Computed values

Formula	Space group	Functional	Local magnetic moment on Rh [Bohr magnetons]
Fe5RhPd4	P4/mmm, No. 123	r²SCAN	0.84